DFT results

manganese metasilicate clinopyroxene by rVV10 => calculated band-gap energy 1.7 eV
Er3Al5O12 [Ia-3d] by B3LYP (remark: 4f levels left out) => calculated band-gap energy 6.8 eV
rock-salt BaO [Fm-3m], on the r2SCAN structure by HSE06 with spin-orbit coupling => calculated band-gap energy 3.3 eV [expt.: band gap 3.98 eV (NaCl structure, 2 K, direct, at X)]
Ru2TiGe [Fm-3m] by HSE06 => calculated band-gap energy 0.7 eV
A-type Pr2O3 [P-3m1], on the r2SCAN structure by PBE0 (remark: 4f levels left out) => calculated band-gap energy 5.9 eV [expt.: band gap 3.8 eV (hexagonal)]
α-manganese molybdate by r2SCAN+rVV10 => calculated band-gap energy 1.8 eV
orthopyroxene manganese metagermanate by optB88-vdW => calculated band-gap energy 0.3 eV
Tl2BiP2S7 [C2/c], at the r2SCAN+rVV10 geometry by an optimally tuned hybrid with spin-orbit coupling => calculated band-gap energy 2.5 eV